DFT results

crystal & functional & remark & energy of substitutional Cl relative to the lowest-energy Cl configuration there [eV] & substitutional chlorine–rhodium vacancy pair energy relative to the most stable chlorine state there [eV] & relative stability of the Cl interstitial/interstitialcy (energy above the lowest-energy Cl state there) [eV] \\
\hline
intergranular chlorine diffusion along the Σ3(111)[1$\bar{1}$0] symmetrical tilt boundary in fcc rhodium & RPBE & the same calculation in r2SCAN missed its lab check & 0.00 & 0.26 & 2.29 \\